First-principles data

Crystal; Space group; Case; lab value; Functional; Remark; Computed band gap [eV]
PbSi₇C₈; R3m, No. 160; -; -; LC-ωPBE+SOC; -; 5.43
Cu₂ZnSnSe₃S; Cm, No. 8; in the unit cell of Cu₂CdSnSe₃S; Cu2ZnSn(S0.25Se0.75)4 (alloy, kesterite, I-4): optical gap = 1.1 eV (film, solar cell absorber, S/(S+Se) ratio by EDS, external quantum efficiency); MS-PBEl; -; 0.00
NbMo2RuN4; P3m1; -; -; AM05; -; 0.00
SrVO₂; R3̄m, No. 166; in the unit cell of CaVO₂; -; HSE06 hybrid DFT; doubtful; 1.11
CuNb₂S₅O; P1, No. 1; -; -; HSE06 hybrid DFT; -; 0.00
phosphorus trichloride; P6₃, No. 173; at a pressure of 0.5 GPa; -; N12-SX; -; 5.17
TiCu₂Ir; P4mm, No. 99; in the unit cell of TiCu₂Al; -; HSE06 hybrid DFT; -; 0.00
TlGeI₃; R3̄, No. 148; -; -; HSE06 hybrid DFT; -; 3.24
NaTl2InBr4; P2/m; -; -; DFT (PBEsol); -; 1.22
Rb2PdO2; Cmc21; -; -; r2SCAN0; -; 4.18
YAlCO; P6₃mc, No. 186; -; -; HSE06 hybrid DFT; -; 2.20
Cs2SnF3Br; I4mm; -; -; DSH+SOC; -; 6.24
Sr2MgPbS4; P2/m; -; -; rev-vdW-DF2; -; 2.14
LaInO3; P63/mmc; +2.4% biaxial strain in the (0001) plane, other dimensions held; -; M06; -; 3.77
Sr₂CdO₃; I4/mmm, No. 139; -; -; LDA (VWN); -; 1.49
Mg₂ZrO₄; Imma, No. 74; -; -; HISS; -; 6.37
Y₄AsSbBi₂; P2/m, No. 10; -; -; rev-vdW-DF2; -; 0.00
In₂Ga₂AsSbP₂; Pm, No. 6; at a pressure of 2 GPa; -; r2SCAN+SOC; -; 0.39
L12 Pt₃Sn; Pm3̄m, No. 221; -; -; HSE06 hybrid DFT; -; 0.00
ZnHfN₂; P3m1, No. 156; +4.5% strain along [0001], no Poisson relaxation; -; DD-r2SCANH; -; 3.27
Ba₄Ge₃O₁₀; I4/mmm, No. 139; +1.5% strain applied along the [110] axis; -; DFT-LDA; -; 0.50
chalcopyrite silver aluminum telluride; -; -; band gap = 2.27 eV (chalcopyrite, direct); DFT (PBEsol); -; 1.10
Ag₄S₃O₃; P1, No. 1; +1% (100) biaxial strain; -; evGW0@r2SCAN; doubtful; 0.51
Sn3GeO8; P-4m2; -; -; HISS+SOC; -; 3.92
Ta₃Nb₂Rh; P4/mmm, No. 123; -; -; AM05; -; 0.00
GeS; P3m1; -; GeS (Pnma): band gap = 1.6 eV; HSE06 hybrid DFT; -; 1.10
CaBiS₂Br; C2/m, No. 12; +2% (010) biaxial strain; -; RS-DDH+SOC; -; 2.62
Cu₄Zn₂SiGeSe₅S₃; P1, No. 1; -; -; HSE06 hybrid DFT; -; 1.64
Cd₂GeSiP₄; I4̄, No. 82; at a pressure of 3 GPa; -; HSE06 hybrid DFT; -; 2.00
ScGaAl₂N₄; Cmmm, No. 65; -; -; r2SCAN meta-GGA; -; 2.63
Hf2AlC MAX phase; P63/mmc; on the lattice of Hf2GaC; -; SOGGA; -; 0.00
AgCu; Pm3̄m, No. 221; in the unit cell of PdCu; -; optB88-vdW; -; 0.00